a single W adatom on Ru(0001) with Ir in a quarter of its top layer by r2SCAN+rVV10 (remark: not checked against measurements; the added element's arrangement is assumed) -> adatom migration barrier for hopping in the most favourable direction 0.742 eV
α-quartz SiO2(0001), geminal silanol density 9.7 nm⁻², band of the O-H stretch of hydrogen-bonded OH bonded to Si (the lower in wavenumber of 2 such; one mode per cell) at the reacting site after the step O-H* + SiMe3(NMe2) → O-SiMe3* + HNMe2, in-plane cell area of 1.4 nm² by rev-vdW-DF2 (remark: such values missed their lab check in r2SCAN+rVV10; the product may have lower forms) -> harmonic frequency 3173 1/cm